Formula; Space group; Functional; ρ_calc [g/cm^3]; Energy above the convex hull of competing phases [meV atom⁻¹]
titanium vanadium oxide (TiVO4); P2/c; r²SCAN+U; 4.49; 30